| Compound | Symmetry | Case | Theory | Remark | Result |
|---|---|---|---|---|---|
| clean (111) surface of Cu2O | - | Cl atom (bonded to 2 Cu of the surface; one of 2 alike) of reacted Si2Cl6 (split into Cl4Si2 (on Cu and O) and 2 × Cl (on Cu)), surface coverage 0.81 nm⁻² | PBEsol ΔSCF on r2SCAN+rVV10 geometries | its lab check passed, but had no case like this; another termination may be more stable; the surface is metastable, as it has a lower form; other products may be lower | EB(Cl 2p3/2) (adsorbate-free surface E_vac = 0, calibrated to one experimental line) 203.17 eV |
| gaseous GaCl3(NCMe) | - | name: (acetonitrile)trichlorogallium | binary-encounter-Bethe (BEB) theory on Hartree-Fock orbitals with an ωB97M-V threshold | this method missed its lab check | maximum total EI cross section 17.6 Å² |
| a shorted capacitor of polar (Pca21) ZrO2 (001) between Ti-ended TiN(111) electrodes | - | 8 cation planes thick, rock-salt TiN strained to fit the film, abrupt single-domain model, polarization counted from cubic fluorite, with 1/2 O removed and 1/2 F added for each outermost cation at its top interface, polarized toward the top interface, planes counted from the interface that the polarization points away from | r2SCAN+rVV10 | not checked against measurements | mean cation Bader charge q_Bader in cation plane 1 2.22 e; mean cation Bader charge q_Bader in cation plane 2 2.67 e; mean cation Bader charge q_Bader in cation plane 3 2.68 e; mean cation Bader charge q_Bader in cation plane 4 2.68 e; mean cation Bader charge q_Bader in cation plane 5 2.68 e; mean cation Bader charge q_Bader in cation plane 6 2.68 e |
| amorphous InGaZnO_x (In/Ga/Zn molar ratio 2/1/2) | - | O atom (of those within 4 Å) whose 1s level changes most at an O vacancy (charge +2) | LAK with a full core hole on r2SCAN geometries | such values missed their lab check; a learned potential made the glass; some sites include a lasting rearrangement of the glass | mean of 31 site-resolved O K-edge NEXAFS onsets (threshold of 0.25 Mb, spectra broadened by 1 eV and calibrated to the experimental peak of ZnO) 531.60 eV; O K-edge onset (σ = 0.25 Mb, 1 eV broadening, calibrated to expt. ZnO peak, min. of 31 sites) 529.94 eV; 31-site maximum of the O K-shell photoabsorption threshold Eth (0.25 Mb crossing, 1 eV smearing, calibrated to the experimental ZnO peak position) 532.33 eV; 1σ width of the distribution of O K-edge absorption onset energies over 31 sites 0.51 eV; mean O K-edge leading-edge position at 0.25 Mb for the 3 sites with 2 In and 1 Ga in the first coordination shell (1 eV broadening, calibrated to the experimental ZnO peak position) 531.38 eV; O K-edge XAS onset energy averaged over the 5 sites coordinated by 2 In, 1 Ga and 1 Zn (at a cross section of 0.25 Mb, broadened by 1 eV, aligned to the experimental ZnO peak) 531.89 eV |
| reaction cyclo[C(CH)CCCHCH]* → CHCCHCHCC* on Al-terminated D023-ZrAl3(110) | - | - | rev-vdW-DF2 | not checked against measurements | reaction energy E_rxn, non-interacting separate adsorbates 0.69 eV |
| amorphous InGaZnO_x (In/Ga/Zn molar ratio 1/3/2) | - | metal atom (of those within 4 Å) whose 1s level changes most at an O vacancy (charge +2) | LAK ΔSCF on r2SCAN geometries | not checked against measurements; a learned potential made the glass; some sites include a lasting rearrangement of the glass | Ga 2p ΔBE spread (1σ over the 14 selected sites that are Ga) 0.22 eV; In 3d ΔBE spread (1σ over the 6 selected sites that are In) 0.45 eV; Zn 2p ΔBE spread (1σ over the 13 selected sites that are Zn) 0.55 eV |
| amorphous WSi2 with one W atom replaced by Li | - | arithmetic mean over sites | RPBE on r2SCAN geometries | not checked against measurements; a learned potential made the glass; some hops don't start from their lowest state; sites were chosen for an easy hop of the host's atom | binding energy to a neighboring W vacancy (positive = attractive) 0.14 eV; Em (hop into adjacent W vacancy) 0.63 eV; activation energy of the vacancy hop relative to that of W itself (difference in barriers minus vacancy binding) -1.96 eV |
| gas-phase formation of InH3 and SiH3Cl from InH2Cl and SiH4 via ligand exchange | - | - | transition-state theory with Eckart tunneling on PW6B95-D3(BJ)//ωB97X-D3(BJ) | not checked against measurements | log10 k at 100 °C (high-pressure limit, k in cm³ molecule⁻¹ s⁻¹) -23.4; log10 k at 200 °C (high-pressure limit, k in cm³ molecule⁻¹ s⁻¹) -21.1; log10 k at 300 °C (high-pressure limit, k in cm³ molecule⁻¹ s⁻¹) -19.6; log10 k at 400 °C (high-pressure limit, k in cm³ molecule⁻¹ s⁻¹) -18.5 |
| V_O in amorphous In-Zn-O (In:Zn = 5:1 at. ratio) | - | independent structural model 7 with 174 atoms | HSE06 (relaxed in HSE06) + transition-state theory with r2SCAN prefactors | a learned potential made the glass; not checked against measurements; corrected for the glass's own relaxation | log10 of the diffusion pre-exponential factor D0 in cm²/s, charge state +2, 100 to 400 °C -1.4 |
| molybdenum disilicide (MoSi2) | I4/mmm, #139 | Cr hopping between interstitial positions | r2SCAN | not checked against measurements | migration barrier within the (001) plane 1.04 eV; migration energy for three-dimensional diffusion 1.65 eV |
| bare NiAl(110) | - | ordered monolayer of the carboxylic acid C11H5F17O2 (R-COOH → RCOO* + ½ H2, R = 1H,1H,2H,2H-perfluorodecyl) | r2SCAN+rVV10 on rev-vdW-DF2 geometries | this kind of calculation missed its lab check | energetically most favorable coverage on a per-molecule basis (out of 2.47, 2.89 and 3.46) 2.89 molecules/nm² |
| h-BN-like ZnO with 25% Ca substitution on the cation sublattice, layers constrained to be planar | - | wz (0001) in-plane lattice, ε∥ = 0%, 1 SQS, Zn36Ca12O48 | r2SCAN | not checked against measurements | energy relative to the wurtzite film 164.1 meV per formula unit |
| monoclinic ZrO2 | P21/c | Os on Zr's site, charge -1, spin 1/2, about C1 symmetry, nucleus: Zr with 7 O at 2.04 to 2.29 Å, 3.34 Å from the atom with the most spin | PBEsol on HSE06 geometries | hardly checked against measurements for such a metal; the isotropic part is numerically unsure by about 3 MHz; the isotropic part lacks core polarization | a_iso(⁹¹Zr) -13.0 MHz |
| a bilayer of GaSe-type Ga2SSe (S-Ga-Ga-Se from the bottom) on ZrS2 in AbC BccB stacking | - | sites lettered from the bottom, anions in capitals, strained to a common lattice | rev-vdW-DF2 | not checked against measurements | VB edge position relative to E_vac on the upper side -6.002 eV; energy of the conduction band bottom with the top-side vacuum level set to zero -5.191 eV |
| bulk SrF2 | Fm-3m | etch reaction SrF2(s) + 2 HNMe2(g) → Sr(NMe2)2(g) + 2 HF(g) | ωB97M-V//r2SCAN+rVV10 | only r2SCAN+rVV10 has a lab check's verdict | ΔE_rxn per atom removed (overall reaction) 8.07 eV |
| third transition state in the aqueous cleavage of the Si-O bond of Si(OH)2-O in the ring Si(OH)2O(SiH2O)3 (a cluster model of SiO2) by H3PO4 with H3O⁺ | - | 3 further explicit waters, etchant at 1 mol/L, its parts already together, associative path; at this point: Si-O breaks and 2 H transfers | ωB97M-V/SMD//B3LYP-D4 | - | Wiberg index of the scissile Si–O bond to the leaving group 0.42; central Si atomic charge (IAO) 1.87 e; intrinsic atomic orbital (IAO) charge of the departing oxygen -0.91 e |